First-principles data

compound & symmetry & case & functional & remark & result \\
\hline
tetragonal ZnF2 & - & scandium replacing zinc & r2SCAN with HSE06 band edges & further charges may be stable & ε(0/+) − Ev 5.29 eV; Ec − ε(0/+) 0.87 eV \\
Rb2LiVCl6 & C2/m & (31-1) surface plane, outermost layer 2 Cl, subsurface Rb2LiVCl2, from the bulk band edges & r2SCAN+U & - & ionisation energy 6.7 eV \\
Pd3B & Pnma & dilute Cu solute & r2SCAN & it replaces Pd; with a chemical potential of -0.23 eV for the replaced atom & heat of solution ΔH_sol from the pure element 0.15 eV \\
Lu2Ge2O7 & P-1 & antisite germanium on the lutetium sublattice, 2i site at (0.23, 0.45, 0.24), under the growth conditions most favorable for the defect & r2SCAN with HSE06 band edges & - & E_f(q = +1, EF = E_VBM) -1.39 eV; E_f(q = 0, EF = E_VBM) 1.83 eV; E_f(q = -1, EF = E_VBM) 4.60 eV \\